Calculated properties

NiRhP (P-62m), (10-10) facet, 15.3 Å thin film / SevenNet-0 (machine-learned potential) / surface energy 0.99 J/m²
Zn3CdS2Te2 (P3m1), (11-20) facet, 10.3 Å thin film / GGA-PBEsol / surface energy 0.27 J/m²